Computed values

## ScHf4Ti (space group Amm2), -1.2% biaxial strain in the (100) plane
r2SCAN results
longest Hf–neighbour distance in the first coordination sphere: 3.193 Å
(100) out-of-plane strain: 0.833 %

## orthorhombic ordered Hf0.5Zr0.5O2 (space group Cmmm), at 3 GPa
r2SCAN results
longest Hf–neighbour distance in the first coordination sphere: 2.081 Å
change in cell volume: -1.304 %

## Na2CaHfTe4 (space group P2/m), at 2 GPa
HSE06 results
longest Hf–neighbour distance in the first coordination sphere: 2.926 Å
change in cell volume: -5.671 %

## orthorhombic MgHfAg4 (space group Cmmm)
r2SCAN results
longest Hf–neighbour distance in the first coordination sphere: 2.971 Å

## Hf2SnSSe5 (space group Cm), +2% uniaxial strain along [010]
r²SCAN+D3(BJ) results
longest Hf–neighbour distance in the first coordination sphere: 2.728 Å
mean transverse strain ε_trans: -0.481 %

## orthorhombic SrHfO3 (space group Cmcm), biaxial ε∥ = -1.5%, (010) plane
r2SCAN results
longest Hf–neighbour distance in the first coordination sphere: 2.087 Å
(010) out-of-plane strain: 1.286 %

## tetragonal Hf3SnO8 (space group I-42m), +3.6% biaxial strain in (001), no Poisson relaxation
r2SCAN results
remark: doubtful: the result may have an error that comes from the set-up or the analysis
longest Hf–neighbour distance in the first coordination sphere: 2.306 Å

## orthorhombic Sc9Hf2Zr (space group Immm), -0.75% uniaxial deformation along [010]
r2SCAN results
longest Hf–neighbour distance in the first coordination sphere: 3.266 Å
mean transverse strain ε_trans: 0.289 %

## monoclinic HfO2 (space group P21/c), biaxial ε∥ = -2%, (010) plane
r2SCAN results
longest Hf–neighbour distance in the first coordination sphere: 2.207 Å
(010) out-of-plane strain: 1.489 %

## orthorhombic Hf2TiCoV4Ge4 (space group Amm2), at 5 GPa
r2SCAN results
longest Hf–neighbour distance in the first coordination sphere: 2.633 Å
change in cell volume: -3.119 %

## orthorhombic HfTiPd2W2 (space group Imm2)
r2SCAN results
longest Hf–neighbour distance in the first coordination sphere: 3.282 Å

## orthorhombic HfNbTa2Ge2 (space group Cmcm), at 10 GPa
r2SCAN results
longest Hf–neighbour distance in the first coordination sphere: 2.721 Å
change in cell volume: -4.999 %

## monoclinic K2PbHfTe4 (space group P2/m), at 2 GPa
HSE06 results
longest Hf–neighbour distance in the first coordination sphere: 2.938 Å
change in cell volume: -5.955 %

## orthorhombic Hf2AlSi2 (space group Immm), biaxial ε∥ = -0.8%, (010) plane
r2SCAN results
longest Hf–neighbour distance in the first coordination sphere: 3.446 Å
(010) out-of-plane strain: 0.804 %

## HfTiSe4 (space group P2/m), at 2 GPa
r²SCAN+D3(BJ) results
longest Hf–neighbour distance in the first coordination sphere: 2.633 Å
change in cell volume: -5.165 %

## orthorhombic Hf3ZrTi2Au3Cu3 (space group Cmm2), +2.4% uniaxial deformation along [001]
r2SCAN results
longest Hf–neighbour distance in the first coordination sphere: 3.454 Å
mean transverse strain ε_trans: -0.905 %